Computed values

gaseous MoO2, name: molybdenum dioxide
functional: B2GP-PLYP-D3(BJ)//ωB97X-D3(BJ)
remark: this method's mean absolute error is over its lab check's limit
EA (adiabatic): 1.87 eV

gaseous YCl(NHtBu), name: (tert-butylamido)chloroyttrium
functional: ωB97M-V//ωB97X-D3(BJ)
remark: not checked against measurements
EA (adiabatic): 1.13 eV